* amorphous In-Ga-Zn oxide (In:Ga:Zn = 5:1:3), O atom (bonded to 3 In and 1 Zn; 2.38 Å from the defect) at interstitial H (charge -1; as a hydroxyl; nearest metals Zn at 2.6 Å, Zn at 2.6 Å, In at 2.6 Å, In at 2.6 Å and Ga at 2.7 Å): r²SCAN (remark: such values missed their lab check; a learned potential made the glass; metals trap two of the electrons, and in HSE06 such forms are almost never as stable as charge +1; includes a lasting rearrangement of the glass) C_Q (e²qQ/h) of ¹⁷O -2.09 MHz, electric field gradient asymmetry parameter 0.80
* trisilylamine adsorbed on Ge(100)-(2×1), with one OH and one H on each dimer, and every OH on the same side of the row, molecular adsorption, coverage 0.78 nm⁻²: HSE06-D3//r2SCAN+rVV10 (remark: not checked against measurements; at best metastable, as a reacted form is lower in r2SCAN+rVV10) energy of adsorption, negative when adsorption is favorable -0.75 eV
* bare amorphous Al2O3, Cl atom (bonded to Al of the surface) of reacted SiH2Cl2 (split into ClH2Si (on O) and Cl (on Al)), coverage 0.90 per nm²: HSE06 ΔSCF on r2SCAN+rVV10 geometries (remark: not checked against measurements; one small patch, and a learned potential made the glass; other products may be lower) ΔBE(Cl 2p3/2) vs. Cl bonded to Si in SiH2Cl2(g) -2.10 eV
* amorphous phase of In-Ga-Zn-O with 1:2:1 cation stoichiometry, O atom (bonded to 1 In, 2 Ga and 1 Zn; 3.64 Å from the defect) at an O vacancy holding one H (charge +1; as H on metal; the missing O was bonded to 1 In and 2 Zn; nearest metals Zn at 1.9 Å, In at 1.9 Å, Zn at 1.9 Å, Ga at 3.5 Å and Ga at 3.7 Å): LAK on r2SCAN geometries (remark: such values missed their lab check; a learned potential made the glass; includes a lasting rearrangement of the glass; the sign means little, as η is near 1) C_Q (e²qQ/h) of ¹⁷O -2.53 MHz
* gas-phase oxidative addition TaHCp2 + H2O → TaH2Cp2(OH): transition-state theory with Eckart tunneling on PW6B95-D3(BJ)//ωB97X-D3(BJ) (remark: the same calculation in ωB97M-V missed its lab check on rates; needs a change of spin, so may be far slower; may be far slower at low pressure; a path in another spin may be far faster; strong spin-orbit coupling is left out) log₁₀ k_∞ at 100 °C (singlet PES, k_∞ in cm³ molec⁻¹ s⁻¹) -14.5, log₁₀ k_∞ at 200 °C (singlet PES, k_∞ in cm³ molec⁻¹ s⁻¹) -14.4, log₁₀ k_∞ at 300 °C (singlet PES, k_∞ in cm³ molec⁻¹ s⁻¹) -14.3, log₁₀ k_∞ at 400 °C (singlet PES, k_∞ in cm³ molec⁻¹ s⁻¹) -14.2
* clausthalite (PbSe), Ru replacing Pb: r2SCAN+rVV10 d_min(Ru–Se), q = 0 2.55 Å, off-center displacement of Ru (charge state 0) 0.02 Å
* O vacancy with added H and F near the interface of monoclinic HfO2(001) on amorphous SiO2, distance to interface 1 = 0.2 Å, in m-HfO2: HSE06 (remark: one site in one model) net spin magnetic moment in charge state -2 0.00 Bohr magnetons
* clean Mo(110) surface, band of the in-plane vibration of H bonded to three Mo (mixed with the up-and-down vibration of H bonded to three Mo; the higher in wavenumber of 2 such; one mode per cell) at the reacting site after the step aniline → NHPh* + H* (aniline dissociates at a bond to H), 1.1 nm² supercell: rev-vdW-DF2 (remark: such values missed their lab check in r2SCAN+rVV10; the product may have lower forms) harmonic wavenumber 833 cm^-1
* C (Fd-3m), B on C's site next to Sn on C's site, in its lowest form at each charge: r²SCAN lowest eigenvalue of the elastic dipole tensor in charge state 0 (positive for lattice expansion) 41.6 eV, intermediate principal elastic dipole component, charge 0 (sign convention: positive = expansive) 54.5 eV, maximum eigenvalue of the elastic dipole tensor P_ij for q = 0 (positive = expansive) 54.5 eV
* SiBCN glass (H atomic fraction 8%, model stoichiometry Si28B24N54C8H10), reaction B-C + CH3OH → B-OCH3 + H-C of one molecule with one B-C bond, for a single B–C bond of 1.55 Å chosen as representative, the attacked B having 2 N and 1 C nearest neighbours and the leaving C having 2 B and 2 Si, at 99°, 111° and 118° to the bond: transition-state theory on r2SCAN+rVV10 (remark: not checked against measurements; the glass is a bond-switching model; this glass's gap and easiest reactions may be those of defects; may be several orders of magnitude too high; no tunnelling or back reaction) log₁₀ k (k in s⁻¹, from the reactant complex, 25 °C) -27.6, base-10 logarithm of the per-bond reaction rate in s⁻¹ under equilibrium with the gas phase (p = 1 bar, T = 25 °C) -27.6
* gaseous Hf(SiCl3)(NMe2)3, name: tris(dimethylamido)(trichlorosilyl)hafnium: ωB97X-D3(BJ) Hf–Si distance 2.714 Å, Hf–N interatomic distance (central atom to ligand) 2.017 Å, N–Hf–N valence angle 115 deg, θ_N-Hf-Si 104 deg
* EtOH adsorbed on fluorinated monoclinic ZrO2(001), with 7.5 bridging F per nm², molecular adsorption, coverage 0.93 nm⁻²: r2SCAN+rVV10 surface distortion energy 0.26 eV, E_def(adsorbate) 0.04 eV, interaction energy of the strained adsorbate and surface in the distortion/interaction analysis -1.79 eV, nonlocal dispersion contribution to the adsorption energy -0.26 eV